Simulation summary

We ran PBEsol ΔSCF on r2SCAN+rVV10 geometries on a surface O atom (bonded to H and Si, and to Hf of the adsorbate; donating an H bond to O; level with the adsorbate-free surface's top heavy atom) beside the adsorbed product of the step O-HfBr3* + H2S → O-HfBr2(SH)* + HBr (earlier: HfBr4 binds at O-H and loses Br as HBr) on (101)-oriented α-cristobalite SiO2 with a single-silanol surface concentration of 4.9 × 10¹⁴ cm⁻² (surface coverage 0.61 nm⁻²) (remark: its lab check passed, but had no case like this; the product may have lower forms) and found that its core-level O 1s binding energy (from the vacuum level of the adsorbate-free surface, calibrated to one measured line) is 539.31 eV and its core-level O 1s binding-energy shift (relative to the substrate's own line) is 1.37 eV.
We ran RPBE ΔSCF on r2SCAN+rVV10 geometries on an O atom (in C2F3O2; bonded to C, and to Ir of the surface; one of 2 alike) of reacted CF3COOH (split into C2F3O2 (on Ir) and H (on O)) on 0.25 ML O(fcc)/Ir(111)-(2×2) (surface coverage 0.98 nm⁻²) (remark: its lab check passed, but had no case like this; other products may be lower) and found that its core-level O 1s binding energy (from the Fermi level, calibrated to one measured line) is 531.76 eV.
We ran HSE06 ΔSCF on r2SCAN+rVV10 geometries on a surface O atom (bonded to H and Hf, and to Si of the adsorbate; 0.6 Å above the adsorbate-free surface's top heavy atom) beside reacted SiMe3Cl (split into C3H9Si (on O) and Cl (on Hf)) on hydroxylated m-HfO2(-111) with terminal and bridging OH coverages of 2.3 and 2.3 nm⁻² (surface coverage 0.76 nm⁻²) (remark: its lab check passed, but had no case like this; other products may be lower) and found that its core-level O 1s binding energy (from the vacuum level of the adsorbate-free surface, calibrated to one measured line) is 538.17 eV and its core-level O 1s binding-energy shift (relative to the substrate's own line) is 2.98 eV.
When a surface O atom (bonded to H and In, and to Ga of the adsorbate; 0.1 Å above the adsorbate-free surface's top heavy atom) beside reacted GaMe3 (split into C2H6Ga (on O) and CH3 (on Ga)) on OH-terminated amorphous InGaZnO4 (6.9 OH nm⁻²) (surface coverage 0.86 nm⁻²) is calculated with PBEsol ΔSCF on r2SCAN+rVV10 geometries (remark: its lab check passed, but had no case like this; one small patch, and a learned potential made the glass; the surface is metastable, as it has a lower form; other products may be lower), the core-level O 1s binding energy (from the vacuum level of the adsorbate-free surface, calibrated to one measured line) is 536.92 eV and the core-level O 1s binding-energy shift (relative to the substrate's own line) is 2.28 eV.
When an O atom (in CO2; bonded to C) of reacted CO2 (inserted into a surface Si-Si bond) on silicon (100) surface (2×1) whose dimers each carry one hydrogen atom and one OH group, with all the groups on the same side of the row (surface coverage 0.85 nm⁻²) is calculated with HSE06 ΔSCF on r2SCAN+rVV10 geometries (remark: other products may be lower; less sure, as electrons probably drifted into a level that the hole pulls down), the core-level O 1s binding energy (from the vacuum level of the adsorbate-free surface, calibrated to one measured line) is 536.00 eV.
We ran r2SCAN ΔSCF on r2SCAN+rVV10 geometries on a surface O atom (bonded to H and 2 Al; accepting an H bond from O, donating an H bond to F; 2.4 Å below the adsorbate-free surface's top heavy atom) beside reacted MoF6 (split into F5MoO (with O from the slab, with no bond to the surface) and F (on Al)) on OH-terminated amorphous Al2O3 (7.2 OH nm⁻²) (surface coverage 0.90 nm⁻²) (remark: its lab check passed, but had no case like this; one small patch, and a learned potential made the glass; the surface is metastable, as it has a lower form; includes a rearrangement of the slab; other products may be lower) and found that its core-level O 1s binding energy (from the vacuum level of the adsorbate-free surface, calibrated to one measured line) is 538.61 eV, its core-level O 1s binding-energy shift (relative to the substrate's own line) is 2.58 eV, its initial-state part of the O 1s shift (relative to the substrate's own line) is 2.06 eV and its final-state (screening) part of the O 1s shift (relative to the substrate's own line) is 0.52 eV.
When an O atom (bonded to P) of gaseous butylphosphonic acid (BuPO3H2) (isolated molecule) is calculated with RPBE ΔSCF on r2SCAN+rVV10 geometries, the core-level O 1s binding energy (from the vacuum level, calibrated to one measured line) is 536.61 eV and the core-level O 1s binding-energy shift (relative to O bonded to 2 H in gaseous H2O) is -3.29 eV.
We ran RPBE ΔSCF on r2SCAN+rVV10 geometries on an O atom (bonded to S, and to Ru of the surface) of intact adsorbed SOCl2 on bare RuAl (110) substrate (surface coverage 1.00 nm⁻²) (remark: its lab check passed, but had no case like this; partly dissociated, with a bond stretched by over 18%; at best metastable, as a reacted form is lower) and found that its core-level O 1s binding energy (from the Fermi level, calibrated to one measured line) is 530.86 eV.
We ran r2SCAN ΔSCF on r2SCAN+rVV10 geometries on an O atom (bonded to H and C, and to Ta of the surface) of intact adsorbed HCOOH on clean c-TaN(100) with a distorted structure (surface coverage 0.65 nm⁻²) (remark: its lab check passed, but had no case like this; the thin slab distorts; the surface is metastable, as it has a lower form; the slab is probably too thin, so it may be 0.4 eV off; at best metastable, as a reacted form is lower) and found that its core-level O 1s binding energy (from the Fermi level, calibrated to one measured line) is 533.61 eV.
When a surface O atom (bonded to 3 Zr, and to Mo of the adsorbate; 0.9 Å below the adsorbate-free surface's top heavy atom) beside intact adsorbed MoO2Cl2 on clean m-ZrO2(-111) (surface coverage 0.75 nm⁻²) is calculated with HSE06 ΔSCF on r2SCAN+rVV10 geometries (remark: its lab check passed, but had no case like this; at best metastable, as a reacted form is lower), the core-level O 1s binding energy (from the vacuum level of the adsorbate-free surface, calibrated to one measured line) is 534.76 eV and the core-level O 1s binding-energy shift (relative to the substrate's own line) is -0.42 eV.
We ran r2SCAN ΔSCF on r2SCAN+rVV10 geometries on a surface O atom (bonded to 3 Ru, and to Mo of the adsorbate; 0.1 Å above the adsorbate-free surface's top heavy atom) beside intact adsorbed MoF6 on (2×2)-O/Ru(0001) (0.25 ML, hcp hollow) (surface coverage 0.99 nm⁻²) (remark: its lab check passed, but had no case like this; partly dissociated, with a bond stretched by over 18%) and found that its core-level O 1s binding energy (from the Fermi level, calibrated to one measured line) is 530.57 eV.
When a surface O atom (bonded to H and 2 Zn; accepting an H bond from O; 0.1 Å above the adsorbate-free surface's top heavy atom) beside reacted HF (split into F (on Zn) and H (on O)) on hydroxylated wurtzite ZnO(0001), with 5.6 bridging OH per nm² (coverage 0.92 per nm²) is calculated with HSE06 ΔSCF on r2SCAN+rVV10 geometries (remark: its lab check passed, but had no case like this; the slab has an unscreened polarization field; the slab's own field lowers the top's lines by roughly 0.2 eV against the substrate's; other products may be lower), the core-level O 1s binding energy (from the vacuum level of the adsorbate-free surface, calibrated to one measured line) is 534.66 eV and the core-level O 1s binding-energy shift (relative to the substrate's own line) is 1.55 eV.